Sc5YN6 in P-3m1 was studied in r2SCAN, where its formation enthalpy equals -2.15 eV/atom.

TaNb5N10 in Cm was studied in r2SCAN, where its formation enthalpy equals -1.11 eV/atom.

Within SCAN, RhCu2In in P4/mmm is found to have a formation enthalpy of -0.17 eV/atom.

Within rev-vdW-DF2, Sr3VAsO8 in R3m is found to have a formation enthalpy of -2.77 eV/atom.